First-principles data

intermetallic ScAgZnSn in Pmmm | r2SCAN | 450 nm reflectance: 52 % | 550 nm reflectance: 55 % | 633 nm reflectance: 54 % | 650 nm reflectance: 54 %